Simulation summary

diffusion of the interstitial H along the Σ5 (210)[001] symmetric tilt grain boundary in CsCl-type RuAl by PBEsol (remark: not checked against measurements) → segregation energy from the same defect in bulk RuAl (negative if bound) -0.46 eV
an O vacancy near the interface of amorphous ZrO2 on amorphous SiO2, 3.0 Å into the amorphous ZrO2 from interface 2, at a site bonded to 4 Zr by TASK (remark: one site in one model; shallow levels aren't counted; a lower structure may be missing) → stable charge with the Fermi level at the VBM of amorphous ZrO2 2 e, stable charge with the Fermi level at the CBM of amorphous ZrO2 0.00 e
amorphous Ga-Zn-O with Ga:Zn = 1:1, O atom (bonded to 1 Ga and 2 Zn at 1.81 to 2.03 Å), defect-free quenched configuration #3 by r2SCAN with semicore states (remark: such values missed their lab check; a learned potential made the glass) → quadrupole coupling C_Q of ¹⁷O 4.44 MHz
bixbyite-type Y$_2$O$_3$(111) prehydroxylated with 3.1 OH/nm² in bridge sites, after uptake of 0.5 HCl/nm², removal of one surface atom as H2O(g), in-plane supercell area: 1.94 nm2 by rev-vdW-DF2//r2SCAN+rVV10 (remark: not checked against measurements; an upper bound) → removal energy (at the easiest site found, with any ligands taken from the surface) 2.00 eV
nickel silicide (Ni$_2$Si) [Pnma], yttrium diffusing by the vacancy mechanism, at a Ni lattice site with a paired Ni vacancy, cell axes ordered b < a < c by r²SCAN (remark: this method missed its lab check; an upper bound) → activation energy of diffusion at a fixed vacancy concentration 1.08 eV
2H-AlN, beryllium–vacancy complex (BeAl–VN), charge 0, atom: Be with 3 N at 1.71 Å, part of the defect by r2SCAN ΔSCF (remark: such values missed their lab check, which had only other elements) → core-level Be 1s binding-energy shift (relative to Be on Al's site at charge -1) 0.69 eV
ZnO (hexagonal, P63mc) with 6.25% As occupancy on the Zn site (2.6×10²¹ cm⁻³), neutral-dopant supercell, cell held at the pristine r2SCAN lattice, mirror-only site symmetry, spin-orbit coupling omitted by r²SCAN (remark: not checked against measurements) → spectral weight kept by the unfolded band (at the Fermi surface) 62 %, share of the band on As (at the Fermi surface) 7.0 %, share of the band on the replaced atom before doping (at the Fermi surface) 2.6 %
monoclinic HfO$_2$, silicon–silicon complex (SiHf–SiHf), charge +1, spin 1/2, about C1 symmetry, nucleus: Hf with 7 O at 2.01 to 2.27 Å, 2.27 Å from the atom with the most spin by r2SCAN on HSE06 geometries → net spin on the atom (in its Voronoi cell) -0.012 electrons
CH$_2$CHCHCH$_2$-precovered Ru(0001) (1.9 CH$_2$CHCHCH$_2$ per nm²) with adsorbed Ru(CH$_2$CHCHCH$_2$)(CO)$_3$, periodic surface cell of 1.59 square nanometres by r2SCAN+rVV10//rev-vdW-DF2 (remark: the same calculation in rev-vdW-DF2 missed its lab check on clean surfaces; a ligand is bound by another atom than usual) → adsorption energy (negative if bound) -4.59 eV, change in adsorption energy from the clean surface (positive if weaker) 0.29 eV
tantalum nitride (TaN) [P$\bar{6}$2m], diffusion of interstitial helium, highest saddle point on the [001] migration path, He adjacent to 3 Ta and 3 N by r²SCAN → vibrational energy ħω of He in the fixed host (lower of two modes across the path) 105 meV, vibrational energy ħω of He in the fixed host (higher of two modes across the path) 145 meV
Si2N2O [Cmc21], Ni on Si's site, charge -1, spin 3/2, about C1 symmetry, nucleus: O with 1 Si at 1.59 Å and 1 Ni at 1.78 Å, 1.78 Å from the atom with the most spin by DD-PBE0 on HSE06 geometries → isotropic ¹⁷O hyperfine coupling a -26.6 MHz, axial ¹⁷O hyperfine coupling b (A∥ = a + 2b) -4.96 MHz, quadrupole coupling eQVzz/h of ¹⁷O -3.79 MHz, net spin on the atom (in its Voronoi cell) 0.182 electrons
Si [Fd$\bar{3}$m], ordered alloy with Se on 1 of 16 Si sites, cell formula Si$_{15}$Se, SG R3m, charge 0, shear plane (111), shear direction [11$\bar{2}$], other σ$_{ij}$ = 0 by r²SCAN (remark: the cell distorts with no load, and only one orientation of that was followed; a metastable form, as the cell has a lower one with no load) → distance between the Si-Se neighbours that the load stretches most (at 0% shear strain) 2.474 Å, distance between the Si-Se neighbours that the load stretches most (at 1.4% shear strain) 2.447 Å, distance between the Si-Se neighbours that the load stretches most (at 3.5% shear strain) 2.431 Å, distance between the Si-Se neighbours that the load stretches most (at 7% shear strain) 2.416 Å, distance between the Si-Se neighbours that the load stretches most (at 8.8% shear strain) 2.413 Å, distance between the Si-Se neighbours that the load stretches most (at 10.5% shear strain) 2.411 Å
amorphous In-Ga-Zn oxide (In:Ga:Zn = 1:2:1), O atom (bonded to 1 In, 1 Ga and 1 Zn; 3.59 Å from the defect) at an O vacancy (charge +2; the missing O was bonded to 1 In, 1 Ga and 1 Zn; nearest metals In at 2.1 Å, Zn at 2.3 Å, Ga at 2.6 Å, Ga at 3.7 Å and Ga at 3.9 Å) by HSE06 on r2SCAN geometries (remark: such values missed their lab check; a learned potential made the glass) → quadrupole coupling C_Q of ¹⁷O 6.02 MHz
antipolar orthorhombic (Pbca) ZrO$_2$ co-doped with 3.12 cat.% Ge and 3.12 cat.% Ce, cell and ions relaxed to zero stress, single Zr$_{30}$GeCeO$_{64}$ SQS cell by r2SCAN+rVV10 (remark: not checked against measurements) → energy relative to the polar Pca21 phase 4.4 meV per formula unit
free-standing θ-Al$_2$O$_3$(001) slab (C2/m) with 6 cation layers, Miller indices referred to a 11.8 × 2.9 × 5.6 Å cell, 2×1 surface cell, 3 H$_2$O adsorbed per 34 Å² cell on each surface by r2SCAN+rVV10 (remark: not checked against measurements; some molecules are loosely bound and turn easily; sensitive to the arrangement of H) → change in ionisation energy from the bare film (from the bulk band edge, mean of both faces) -2.98 eV
interstitial H near the interface of SiO2 on Si0.75Ge0.25(110) strained to Si, 4.3 Å into the amorphous SiO2 from interface 1, bonded to 1 Si at charge +1, bonded to 1 Si at charge -1 by TASK (remark: one site in one model; its rebonding leaves an atom further out short of a bond; the same calculation in HSE06 missed its lab check) → transition level above valence band of Si0.75Ge0.25 (+1/-1) 0.26 eV
unmodified NiAl (110) surface, ordered monolayer of the phosphonic acid C18H39O3P (R-PO(OH)2 → RPO3* + H2, R = octadecyl) by rev-vdW-DF2 (remark: this kind of calculation missed its lab check; at one density or more, the molecules pull a cation off the surface, and may etch it) → packing density with the lowest energy per molecule (out of 3.46 and 4.33) 3.46 molecules/nm²
bare bixbyite In2O3(111), band of the skeletal bend at Mo bonded to Cl and three O (mixed with the skeletal bend at In bonded to six O; one mode per cell) at the reacting site after the step MoO2Cl2 → MoO2Cl* + Cl*, 1.8 nm² cell by rev-vdW-DF2 (remark: not checked against measurements; other bonds also changed, which the equation doesn't show; the product may have lower forms) → infrared intensity (per cell, field normal to the surface) 0.2 km/mol
decomposition of adsorbed Hf(NH)Br$_4$ to adsorbed HfBr$_4$ and adsorbed NH on Hf/N-terminated HfN(100) by RPBE//rev-vdW-DF2 (remark: the saddle has no imaginary mode on a rigid slab; the barrier may be too low, as DFT didn't follow the whole path) → activation barrier from the adsorbed reactant 2.09 eV
Ru-Al compound Ru$_2$Al$_3$ [I4/mmm], gold diffusing by the vacancy mechanism, substituting for Ru, as a complex with a vacant Ru site by PBEsol on r2SCAN geometries (remark: not checked against measurements; an upper bound; activation energies built on it missed their lab check) → migration barrier (within the (001) plane) 3.42 eV, upper bound on the migration barrier (in all three dimensions) 6.78 eV, top of the highest hop in which the guest moves (above the lowest guest-vacancy pair) 2.53 eV
the aqueous equilibrium [Cd(C2O4)(H2O)4] + C2O4²⁻ ⇌ [Cd(C2O4)2(H2O)2]²⁻ + 2 H2O, ligand, in any protonation state: oxalate by PBE0-D3(BJ)/SMD//B3LYP-D4 with 12 explicit outer waters (remark: the same calculation in ωB97M-V/SMD missed its lab check; the method's mean absolute error on like measurements is 3.3 log units) → log10 of the binding constant at 25 °C 1.4
ordered Hf$_{0.5}$Zr$_{0.5}$O$_2$ [Pc], nitrogen-on-oxygen substitution (NO), 2Hf+1Zr-coordinated O site (mean 2.11 Å), net spin polarization 1 μB in the 0 charge state and 0 μB in the -1 charge state, -1 state taken in its metastable configuration by r²SCAN (remark: one charge is never the lowest (negative U); such values missed their lab check) → emission width at 0 K (electron capture at charge 0) 0.52 eV
surface dissociation step CH$_3$C(CH$_2$)NH$_2$* + * → CH$_3$C(CH)NH$_2$* + H* on Co/Si-terminated CoSi$_2$(110) by harmonic transition-state theory on rev-vdW-DF2 (remark: this method missed its lab check on barriers) → log10 of the forward rate constant in s⁻¹ (200 °C) 2.9, log10 of the forward rate constant in s⁻¹ (300 °C) 4.7, log10 of the forward rate constant in s⁻¹ (400 °C) 5.9, log10 of the backward rate constant in s⁻¹ (300 °C, per site at unit coverages) 5.1, log10 of the reaction probability per collision from the gas (300 °C) -0.4
Ta6 cluster adsorbed on monolayer MoSe$_2$, most stable cluster geometry obtained, surface reaction not included by rev-vdW-DF2 (remark: the same calculation in r2SCAN+rVV10 missed its lab check; rests on an intact structure that is metastable against reacting with the surface) → binding energy per atom against isolated adatoms (positive if bound) 3.34 eV, energy per atom relative to the bulk metal 2.58 eV, binding energy per atom against free atoms (positive if bound) 5.68 eV, energy to split into adsorbed clusters of 4 and 2 atoms 6.37 eV, energy to split into adsorbed clusters of 3 and 3 atoms 5.74 eV